First-principles data

* Rh2Pd [I4/mmm]: AM05 density of states N(E) averaged over approximately E_F ± 0.4 eV 1.647 states/eV per atom
* TaSn2SSe5 [P3m1], neutral S antisite on the Se site (site 2 of 5), supercell size: 36 atoms: TASK density of states N(E) averaged over approximately E_F ± 0.4 eV 0.225 states/eV per atom
* Hf3ZrNb2N6 [P-6m2]: r²SCAN density of states N(E) averaged over approximately E_F ± 0.4 eV 0.327 states/eV per atom
* Nb2VCN2 [P3m1]: r²SCAN+rVV10 density of states N(E) averaged over approximately E_F ± 0.4 eV 0.414 states/eV per atom
* CaYPd6 [P4/mmm], neutral Y-on-Pd antisite (next to 4 Ca and 8 Pd), 32-atom cell: r²SCAN+SOC density of states N(E) averaged over approximately E_F ± 0.4 eV 0.397 states/eV per atom
* Ta3Mo8 [C2/m], Nb substituting for Ta (site 2 of 2), 1 in 9: r²SCAN density of states N(E) averaged over approximately E_F ± 0.4 eV 0.470 states/eV per atom
* MgNi4Al8 [C2/m], neutral Ni antisite on the Al site (14-fold site), supercell size: 26 atoms: HSEsol density of states N(E) averaged over approximately E_F ± 0.4 eV 0.291 states/eV per atom
* Au5Ag2Zn5 [C2/m], Cd replacing Au (next to 4 Ag, 2 Au and 6 Zn), site fraction 1/15: r²SCAN density of states N(E) averaged over approximately E_F ± 0.4 eV 0.263 states/eV per atom
* Ir6Zn5Ge [Cmmm]: GGA-PBEsol density of states N(E) averaged over approximately E_F ± 0.4 eV 0.505 states/eV per atom
* HfNi2Si2 [I4/mmm], Bi replacing Ni, x_Bi = 25%: r²SCAN density of states N(E) averaged over approximately E_F ± 0.4 eV 0.429 states/eV per atom
* MoAs [P3m1]: DFT-LDA density of states N(E) averaged over approximately E_F ± 0.4 eV 0.493 states/eV per atom
* VRh2Ga [I4/mmm], neutral Ga antisite on the vanadium site, supercell size: 32 atoms: GGA-PBEsol density of states N(E) averaged over approximately E_F ± 0.4 eV 0.812 states/eV per atom, spin polarization around the Fermi energy 4.20 %, total spin magnetic moment of the cell 0.449 μ_B, highest spin magnetic moment among all atomic sites 0.241 μ_B
* MgScPd4Sn2 [R-3m]: GAM density of states N(E) averaged over approximately E_F ± 0.4 eV 0.444 states/eV per atom
* VCrIr6 [P-6m2]: HSE density of states N(E) averaged over approximately E_F ± 0.4 eV 0.447 states/eV per atom
* α-SnO [P4/nmm], C substituting for O, 1 in 16: DFT-LDA (remark: doubtful: the average over energy may be far from the value at the Fermi level itself, and can even change the other way) density of states N(E) averaged over approximately E_F ± 0.4 eV 0.118 states/eV per atom
* MnCo2Si [P4/mmm], Al replacing Si, site fraction 1/8: GGA-PBEsol density of states N(E) averaged over approximately E_F ± 0.4 eV 0.421 states/eV per atom, spin polarization around the Fermi energy 60.80 %, total spin magnetic moment of the cell 39.01 μ_B, highest spin magnetic moment among all atomic sites 2.905 μ_B
* Cs2TaBr4I2 [I4/mmm]: HSE (remark: doubtful: a missing or small moment may come from starting with too little spin, or none) density of states N(E) averaged over approximately E_F ± 0.4 eV 0.624 states/eV per atom
* AgSbTe2 [P-3m1], neutral Ag-on-Sb antisite (site 1 of 2), 36-atom cell: TM density of states N(E) averaged over approximately E_F ± 0.4 eV 0.449 states/eV per atom
* CsNaHgF6 [P312], neutral O interstitial, supercell size: 27 atoms: r²SCAN-L density of states N(E) averaged over approximately E_F ± 0.4 eV 0.412 states/eV per atom
* Mg3Pt2PdGa3 [P31m], neutral Ga antisite on the Pt site, supercell size: 27 atoms: GGA-PBEsol density of states N(E) averaged over approximately E_F ± 0.4 eV 0.342 states/eV per atom
* Ti5Ge3 [P63/mcm], Cd replacing Ge, site fraction 1/12: GGA-PBEsol density of states N(E) averaged over approximately E_F ± 0.4 eV 0.761 states/eV per atom
* Hf2Zr3C2N3 [R3m], P substituting for C (next to 3 Hf and 3 Zr), 1 in 8: r²SCAN+SOC density of states N(E) averaged over approximately E_F ± 0.4 eV 0.241 states/eV per atom
* TiMo3 [Fm-3m]: AM05 density of states N(E) averaged over approximately E_F ± 0.4 eV 0.816 states/eV per atom
* Sc2Ga2Al [P4/mbm], neutral vacancy on the Ga sublattice, supercell size: 30 atoms: r²SCAN density of states N(E) averaged over approximately E_F ± 0.4 eV 0.445 states/eV per atom